Formula & Symmetry & Theory & Formation energy [eV per atom] \\
\hline
Cu₄FeS₁₀ & C2/m, monoclinic & GGA-PBE & -0.14 \\